First-principles data

hexagonal TaWCo₆ (space group P-6m2, no. 187) was studied in SevenNet-l3i5 (machine-learned potential), where its K0 equals 290 GPa.